Computed values

HSE06 run on gallium nitride, Be–Li defect pair (Be_i–Li_Ga), charge +1, spin 1/2, about Cs symmetry, nucleus: N with 1 Li at 1.93 Å and 3 Ga at 1.95 to 2.03 Å, with the most spin finished: ¹⁴N principal hyperfine coupling constant (smallest in magnitude) = -10.6 MHz, ¹⁴N principal hyperfine coupling constant (middle by magnitude) = -10.8 MHz, ¹⁴N HFC tensor principal value of greatest magnitude = 96.3 MHz, core spin-polarisation contribution to the ¹⁴N Fermi contact term = -36.1 MHz
HSE06 run on hexagonal boron nitride, N–Al defect pair (N_B–Al_B), at the measured lattice, charge -1, spin 1/2, about C1 symmetry, nucleus: N with 3 N at 1.42 to 1.48 Å, part of the defect, 4.41 Å from the atom with the most spin (remark: this charge is never the stable one; a lower, rearranged state exists) finished: ¹⁴N principal hyperfine coupling constant (smallest in magnitude) = 1.05 MHz, ¹⁴N principal hyperfine coupling constant (middle by magnitude) = 1.19 MHz, ¹⁴N HFC tensor principal value of greatest magnitude = 1.34 MHz, core spin-polarisation contribution to the ¹⁴N Fermi contact term = 0.06 MHz
HSE06 run on aluminum nitride, Mg–Hf defect pair (Mg_Al–Hf_Al), charge -1, spin 1/2, about Cs symmetry, nucleus: N with 4 Al at 1.87 to 1.91 Å, 3.66 Å from the atom with the most spin, mean of 2 alike finished: ¹⁴N principal hyperfine coupling constant (smallest in magnitude) = 14.0 MHz, ¹⁴N principal hyperfine coupling constant (middle by magnitude) = 14.1 MHz, ¹⁴N HFC tensor principal value of greatest magnitude = 17.0 MHz, core spin-polarisation contribution to the ¹⁴N Fermi contact term = -0.55 MHz